crystal & space group & system & functional & average distance from each atom to its closest neighbor [Å] & slab thickness d between the centres of the outermost atoms [Å] & shortest nearest-neighbor distance [Å] \\
\hline
Cd$_3$STe$_2$ & Imm2 & (100)-oriented surface, d$_{slab}$ = 11.1 Å & DFT-HSE06 & 2.613 & 9.539 & 2.468 \\